Computed values

InGaSSe, 2D form, under an in-plane biaxial strain of +1.5% / r2SCAN+D4 / energy difference ΔE with respect to the unstrained lattice 3.338 meV atom⁻¹ / avg. in-plane σ2D (tension > 0) 1.199 N/m
BaSnO2S (P4/mmm), at 10 GPa / PBE / volume per atom 16.8 A^3/atom